Simulation summary

crystal; symmetry; method; remark; largest atomic moment [μB]; magnetisation [T]; size of the spin polarisation at Fermi level [%]; lead of parallel spins over the best other order [meV per magnetic atom]
RhIrO4; Cmmm, No. 65; DFT (r2SCAN); the magnetic order is undecided; 0.16; 0.08; 27; 3.1
LiMnCuGe2; P4/nmm; DFT (r2SCAN); -; 3.59; 0.00; 0.0; -155